formula, system, method, remark, result
bare Ir(111) surface, "N atom (in C6H18HfN3; bonded to 2 C and Hf, and to Ir of the surface; one of 2 alike) of the adsorbed product of the step Hf(NMe2)4 → Hf(NMe2)3* + NMe2*, adsorption density 0.98 nm⁻²", r2SCAN+rVV10, the product may have lower forms, "N–C bond length 1.47 angstrom; N–Hf bond length 2.13 angstrom; adsorbate–substrate bond distance d(N–Ir) 2.22 angstrom; height along the surface normal, measured from the adsorbate-free slab's topmost heavy atom 2.4 angstrom"
"Ru(0001)-p(2×2)-O (θ = 1/4, hcp sites)", "N atom (in C6H18HfN3; bonded to 2 C and Hf; one of 2 alike) of the adsorbed product of the step Hf(NMe2)4 → Hf(NMe2)3* + NMe2*, adsorption density 0.99 nm⁻²", r2SCAN+rVV10, the product may have lower forms, "N–C bond length 1.45 angstrom; N–Hf bond length 2.06 angstrom; height along the surface normal, measured from the adsorbate-free slab's topmost heavy atom 3.0 angstrom"